Crystal & Symmetry & System & Method & Remark & Mean electron mass [electron masses] \\
\hline
W4Se5Te3 & Cm & - & DFT (PBE) & doubtful & 0.43 \\
SnAl$_2$Mg$_3$O$_8$ & Cm & - & r2SCAN meta-GGA & - & 0.37 \\
GaB$_2$N$_2$P & P3m1 & using the AlB$_2$N$_2$P cell parameters & r2SCAN meta-GGA & - & 0.41 \\
MgLa$_4$OS$_6$ & P6$_3$mc & +3% strain applied along the [0001] axis & r2SCAN meta-GGA & - & 2.24 \\
ordered Si$_{0.625}$Ge$_{0.375}$ & P$\bar{4}$3m & - & GFN1-xTB (tight binding) & doubtful: the gap is so narrow that the bands may be inverted & 0.32 \\
YLuSi$_2$O$_7$ & C2/c & - & mBJ & - & 2.10 \\
SnCu$_2$BaSe$_4$ & Ama2 & - & DFT (PBE) & - & 0.12 \\
PbBF$_4$I & F$\bar{4}$3m & - & DFT (PBE) & - & 1.24 \\
MoSeTe & P$\bar{6}$m2 & - & DFT-LDA & - & 0.46 \\
ordered Ga$_{0.75}$Al$_{0.25}$P$_{0.25}$As$_{0.75}$ & Amm2 & +1.6% strain applied along the [010] axis & DFT (PBE) & - & 0.05 \\
Zn$_5$MgO$_6$ & R3 & - & DFT (PBE) & - & 0.19 \\
ilmenite-type BiNaO$_3$ & - & +3.6% [11$\bar{2}$0]/[1$\bar{1}$00] shear strain & DFT (PBEsol) & - & 0.35 \\
GaInS$_3$ & C2/m & - & r2SCAN meta-GGA & - & 0.15 \\
LiBS$_2$ & R3m & - & mBJ & doubtful & 0.51 \\
LaYAl2O6 & R32 & +1.2% uniaxial strain along [0001] & DFT (PBEsol) & - & 1.28 \\
GaAlO$_3$ & R$\bar{3}$ & - & DFT-LDA & - & 0.31 \\
ordered Hf$_{0.25}$Zr$_{0.75}$O$_2$ & P$\bar{4}$m2 & - & PBEsol+SOC & - & 0.81 \\
Al$_3$As$_2$Sb & P3m1 & (0001)-plane biaxial strain: +1%, cell clamped out of plane & r2SCAN meta-GGA & - & 0.21 \\
Li3AlH6 & R-3 & - & DFT (PBE) & doubtful & 0.67 \\
Sc$_4$PbSrO$_8$ & Amm2 & - & DFT (PBE) & - & 0.89 \\
InAl3P4 & Pm & at 0.5 GPa & DFT (PBEsol) & doubtful & 0.31 \\
tetragonal Ruddlesden-Popper Hf$_2$Sr$_3$O$_7$ & I4/mmm & +0.8% (001) biaxial strain & r2SCAN meta-GGA & - & 0.52 \\
ordered Mo$_{0.5}$W$_{0.5}$SSe & P$\bar{6}$m2 & -0.75% (0001) biaxial strain & DFT-LDA & - & 0.46 \\
ZrWO5 & I4mm & - & DFT (PBE) & - & 0.45 \\